Calculations on RuCo2NiAl4 (C2) with HSE06 yield a DOS within ~0.4 eV of EF of 0.214 states/eV per atom, a spin polarization around the Fermi energy of 14.32 % and a max. atomic spin moment ms of 1.219 Bohr magnetons. Calculations on a neutral Vac_Ag center (next to 3 Ag, 1 S and 2 Te) in ordered AgTe0.5S0.5 (Cmc21, No. 36) (32-atom simulation cell) with HSE06 yield a DOS within ~0.4 eV of EF of 0.111 states/eV per atom. Calculations on a neutral Cr vacancy in NbWCrN3 (Cm) (24-atom cell) with HSE06 yield a DOS within ~0.4 eV of EF of 0.046 states/eV per atom, a spin polarization around the Fermi energy of 37.17 %, a total spin magnetic moment of the cell of 2.041 Bohr magnetons and a max. atomic spin moment ms of 2.949 Bohr magnetons. With HSE06, we obtain for a neutral Rh vacancy (site 4 of 4) in Ti2Rh9Cu (P4/mmm) (48-atom cell) a DOS within ~0.4 eV of EF of 0.579 states/eV per atom. Calculations on Sr3Ir4Sn4 (I-42m, No. 121) with MS-PBEl yield a DOS within ~0.4 eV of EF of 0.480 states/eV per atom. Calculations on BaMgAg (Fmmm, No. 69) with PBEsol yield a DOS within ~0.4 eV of EF of 0.774 states/eV per atom. Calculations on vanadium replacing aluminum (next to 9 Al and 3 Mn) in γ2-Mn5Al8 (R3m, No. 160) (substituted fraction x = 1/16) with r2SCAN (remark: doubtful: the cells may be in different spin or electronic states, so their differences needn't come from the stated change) yield a DOS within ~0.4 eV of EF of 0.499 states/eV per atom, a spin polarization around the Fermi energy of -21.13 %, a total spin magnetic moment of the cell of 20.46 Bohr magnetons and a max. atomic spin moment ms of 3.572 Bohr magnetons. Calculations on Ni substituting for Pd (site 1 of 7) in Pd13Au3 (Amm2) (1 in 26) with r2SCAN (remark: doubtful) yield a DOS within ~0.4 eV of EF of 1.157 states/eV per atom, a spin polarization around the Fermi energy of -39.23 % and a total spin magnetic moment of the cell of 10.06 Bohr magnetons.